DFT results

Formula & Symmetry & Case & Functional & Remark & Calculated energy band gap [eV] & lab value \\
\hline
SnSe & - & sheet, -2% biaxial strain in its plane & HSE06@PBE & - & 1.06 & - \\
rhombohedral ordered RuGe$_{0.75}$Si$_{0.25}$ & R3, no. 146 & - & GW (G0W0 from PBE) & doubtful: the step to a band edge, which was taken from another method's bands, may not hold here & 0.29 & - \\
trigonal ScCu$_2$GaO$_4$ & P$\bar{3}$m1, no. 164 & - & GW (G0W0 from PBE) & - & 2.21 & - \\
CsKCa2Sb2 & Pmmm & - & PBEsol & - & 0.00 & - \\
SrZrO3 & R3m & - & PBE0@PBE & - & 6.03 & - \\
cubic germanium nitride (Ge$_3$N$_4$) & I$\bar{4}$3d, no. 220 & - & PBE & - & 1.36 & - \\
hexagonal Ga$_2$ScN$_3$ & P6$_3$mc, no. 186 & +2.4% uniaxial strain along [11-20] & PBE & - & 1.94 & - \\
GeSi2 & P-3m1 & -2.4% biaxial strain in the (0001) plane & HSE06 & - & 0.70 & - \\
rhombohedral magnesium metastannate (MgSnO$_3$) & R3m, no. 160 & - & MS2 & doubtful: the gap is so narrow that the bands may be crossed or inverted & 0.14 & MgSnO3 (phase not stated): optical gap 3.38 eV (film, direct allowed, spray-deposited from 1:1 Mg:Sn solution, annealed at 500 C, Tauc plot) \\
orthorhombic Cd$_3$MnSe$_4$ & Pmm2, no. 25 & - & PBE & - & 0.82 & - \\
trigonal Cd$_3$Se$_2$Te & P3m1, no. 156 & - & PBEsol & doubtful: the gap is so narrow that the bands may be crossed or inverted & 0.03 & - \\
lead bromide (PbBr$_2$) & - & 2D sheet & HSE06@PBE & - & 3.56 & - \\
orthorhombic WIrO$_4$ & Cmmm, no. 65 & -1.6% uniaxial strain along [010] & PW91 & - & 0.00 & - \\
orthorhombic AuCuO & Cmme, no. 67 & - & GW (G0W0 from PBE) & - & 0.50 & - \\
orthorhombic antimony (Sb) & Cmce, no. 64 & - & LDA & - & 0.00 & Sb (amorphous): band gap 0.1 eV \\
trigonal Y$_2$LuScO$_6$ & P3m1, no. 156 & +0.75% biaxial strain in the (0001) plane & PBE & - & 3.60 & - \\